Calculated properties

Calculations on La<sub>2</sub>Ni<sub>2</sub>SnSiN<sub>2</sub> (P2<sub>1</sub>/m, no. 11) (SL with (m, n) = (2, 2)) with HSE06 hybrid DFT yield a mean atomic volume of 16.6 Å3/atom.